| Formula | Case | Theory | Remark | Molybdenum–oxygen bond length [Å] | Minimum Mo–Mo bond length [Å] | Largest bonded Mo–Mo distance [Å] | Substrate–adsorbate bond distance d(Mo–Cl) [Å] |
|---|---|---|---|---|---|---|---|
| (110) surface of molybdenum with a 2×1 superstructure of oxygen in threefold hollows at half-monolayer coverage | surface Mo atom (bonded to O and 10 Mo, and to Cl of the adsorbate; 1.1 Å below the adsorbate-free surface's top heavy atom; one of 4 alike) beside reacted TaCl5 (split into Cl4Ta (on Mo and O) and Cl (on Mo)), coverage 0.89 × 10¹⁴ cm⁻² | r2SCAN+rVV10 | other products may be lower | 2.06 | 2.60 | 3.23 | 2.59 |